Simulation summary

| compound | symmetry | system | functional | remark | result |
|---|---|---|---|---|---|
| tetragonal Al4P2AsSb | No. 82 | Se_P defect (site 1 of 2), 1 in 8 | HSE06 | doubtful | net spin moment of the cell 0.000 μB; largest spin moment on one atom 0.000 μB |
| tetragonal Rb2NiF5 | No. 123 | neutral v_Rb defect, 32-atom cell | r2SCAN | - | net spin moment of the cell 3 μB; largest spin moment on one atom 0.743 μB |
| tetragonal Zr3GeO8 | No. 121 | Cd_Ge defect, 1 in 4 | r2SCAN+rVV10 | - | net spin moment of the cell 2 μB; largest spin moment on one atom 0.261 μB |
| monoclinic Mg3Cd2Zn3O8 | No. 8 | neutral v_Mg defect (site 1 of 3), 32-atom cell | LDA | - | net spin moment of the cell 0.000 μB; largest spin moment on one atom 0.000 μB |
| rhombohedral LAO | - | Pb_La defect, 1 in 8 | PBEsol | - | net spin moment of the cell 0.926 μB; largest spin moment on one atom 0.148 μB |
| cubic Cd4Al6O12S | No. 217 | neutral v_Cd defect, 46-atom cell | r2SCAN | - | net spin moment of the cell 2 μB; largest spin moment on one atom 0.680 μB |
| triclinic CuPtF6 | No. 2 | Sb_Cu defect (site 1 of 2), 1 in 6 | HSE06 | - | net spin moment of the cell 4 μB; largest spin moment on one atom 0.785 μB |
| baddeleyite titanium dioxide | - | Mg_Ti defect, 1 in 8 | PBEsol | doubtful | net spin moment of the cell 0.463 μB; largest spin moment on one atom 0.099 μB |
| monoclinic Ca4PAsBr2 | No. 10 | neutral v_Ca defect (next to 1 As, 3 Br and 2 P), 32-atom cell | HLE16 | - | net spin moment of the cell 2 μB; largest spin moment on one atom 0.331 μB |
| tetragonal CuAlSnSe4 | No. 82 | Bi_Sn defect, 1 in 5 | r2SCAN | - | net spin moment of the cell 1 μB; largest spin moment on one atom 0.109 μB |
| Mg4NiO5 | C2/m | Ga substituting for Ni, 1 in 5 | vdW-DF-cx | - | net spin moment of the cell 7 μB; largest spin moment on one atom 1.425 μB |
| trigonal InAl5Sb6 | No. 156 | Pb_In defect, 1 in 4 | r2SCAN+rVV10 | doubtful: the moment doesn't fit the electron count, so bands are partly filled on this k-mesh | net spin moment of the cell 0.597 μB; largest spin moment on one atom 0.090 μB |
| Mg2SnSiN4 | P2221 | neutral Sn vacancy, 32-atom cell | r2SCAN+D3(BJ) | - | net spin moment of the cell 4 μB; largest spin moment on one atom 0.746 μB |
| marrite (AgPbAsS3) | - | Cl_S defect (3-fold site), 1 in 12 | r2SCAN+rVV10 | doubtful | net spin moment of the cell 0.500 μB; largest spin moment on one atom 0.129 μB |
| tetragonal Fe2PtNi | No. 139 | Zn_Fe defect, 1 in 16 | N12 | doubtful | net spin moment of the cell 46.65 μB |
| rhombohedral CoCuO3 | No. 148 | Fe_Co defect, 1 in 8 | PBEsol | doubtful: the cells may be in different spin or electronic states, so their differences needn't come from the stated change | net spin moment of the cell 0.997 μB |
| monoclinic KNa2PO3S | No. 8 | Cl_S defect, 1 in 4 | r2SCAN | - | net spin moment of the cell 1 μB; largest spin moment on one atom 0.143 μB |
| monoclinic CdZn3O4 | No. 6 | neutral v_Zn defect (site 2 of 6), 32-atom cell | r2SCAN | doubtful: the moment doesn't fit the electron count, so bands are partly filled on this k-mesh | net spin moment of the cell 1.773 μB; largest spin moment on one atom 0.397 μB |
| CdZnSSe | P-4m2 | Cu substituting for Zn (next to 4 S), 1 in 8 | r2SCAN | - | net spin moment of the cell 0.998 μB; largest spin moment on one atom 0.386 μB |
| tetragonal Nb2VPd9 | No. 123 | neutral vanadium-on-Nb antisite defect, 24-atom cell | r2SCAN+D3(BJ) | doubtful: the run may have ended in a false, metastable or unconverged electronic or spin state | net spin moment of the cell 6.858 μB; largest spin moment on one atom 2.199 μB |
| vacancy-ordered double perovskite cesium tellurium bromide | - | neutral v_Br defect, 36-atom cell | PBEsol | - | net spin moment of the cell 1 μB; largest spin moment on one atom 0.345 μB |
| monoclinic Ga2AlN3 | No. 9 | neutral v_Ga defect (site 1 of 2), 36-atom cell | r2SCAN | - | net spin moment of the cell 3 μB; largest spin moment on one atom 0.572 μB |
| 6H-Ba3CaRu2O9 | - | Bi_Ru defect, 1 in 4 | r2SCAN | not the ground state | net spin moment of the cell 7 μB; largest spin moment on one atom 1.643 μB |
| rhombohedral Li2MgMnF6 | No. 146 | Pb_Li defect (site 1 of 2), 1 in 8 | r2SCAN | - | net spin moment of the cell 19 μB; largest spin moment on one atom 4.404 μB |
| BaSrO2 | P-6m2 | N substituting for O, 1 in 18 | r2SCAN | - | net spin moment of the cell 1 μB; largest spin moment on one atom 0.556 μB |
| tetragonal WVO4 | No. 113 | Nb_W defect, 12.5% Nb | HSE06 | doubtful: the cells may be in different spin or electronic states, so their differences needn't come from the stated change | net spin moment of the cell 23 μB |
| tetragonal SrGaAlS4 | No. 125 | Sn_Al defect, 1 in 4 | LDA | - | net spin moment of the cell 0.966 μB; largest spin moment on one atom 0.191 μB |
| tetragonal Sr8AuP5 | No. 82 | Se_P defect (site 2 of 2), 1 in 10 | r2SCAN+D4 | - | net spin moment of the cell 1 μB; largest spin moment on one atom 0.127 μB |
| Cs2NaTbCl6 | Fm-3m | Se substituting for Cl, 1 in 18 | PBEsol | - | net spin moment of the cell 19 μB; largest spin moment on one atom 6.019 μB |
| LiNbO3-type ZnPbO3 | R3c | neutral Pb vacancy, 40-atom cell | MS0 | - | net spin moment of the cell 4 μB; largest spin moment on one atom 0.662 μB |
| AsP3 | - | Pb_As defect in a sheet, 1 in 12 | TASK | - | net spin moment of the cell 1 μB; largest spin moment on one atom 0.148 μB |
| wadsleyite (magnesium orthosilicate) | No. 74 | B_Si defect, 1 in 4 | WC | - | net spin moment of the cell 1 μB; largest spin moment on one atom 0.619 μB |